First-principles data

CsLiZrF6 (space group P312); PET-MAD-S 1.6 (machine-learned potential); GH 11.01 GPa; VRH Young's modulus 29.06 GPa; elastic stiffness coefficient c11 45.13 GPa; elastic stiffness coefficient c12 20.91 GPa; elastic stiffness coefficient c13 17.32 GPa; elastic stiffness coefficient c33 41.48 GPa
Ca2AgAuO4 (space group C2/m); MACE-MPA-0 (machine-learned potential); GH 35.52 GPa; VRH Young's modulus 92.69 GPa; Poisson's ratio (Voigt–Reuss–Hill average) 0.305; polycrystalline longitudinal elastic wave velocity vl 4.406 km/s; isotropic aggregate VS 2.335 km/s; Debye temperature (elastic) 320.1 K
Nb2Ni3 (space group Immm); MACE-MPA-0 (machine-learned potential); GH 63.63 GPa; VRH Young's modulus 171.9 GPa; Poisson's ratio (Voigt–Reuss–Hill average) 0.351; polycrystalline longitudinal elastic wave velocity vl 5.631 km/s; isotropic aggregate VS 2.700 km/s; Debye temperature (elastic) 377.1 K [measured: Nb2Ni3 (amorphous): Young's modulus = 125 GPa]
MgAg2GeSSe3 (space group Cm); PBEsol; GH 14.78 GPa; VRH Young's modulus 40.78 GPa; Poisson's ratio (Voigt–Reuss–Hill average) 0.380; polycrystalline longitudinal elastic wave velocity vl 3.918 km/s; isotropic aggregate VS 1.727 km/s